Simulation summary

| crystal | symmetry | functional | enthalpy of formation [eV/atom] |
|---|---|---|---|
| BaLa5Te8 (barium lanthanum telluride) | I-4 | DFT-r2SCAN | -1.9 |
| C4H5PO4S | P-1 | rVV10 | -0.5 |
| HfNb5AlN7 (hafnium niobium aluminum nitride) | I4mm | DFT-r2SCAN | -1.3 |
| AgAl3As2Se2 | P-4m2 | DFT-r2SCAN | -0.7 |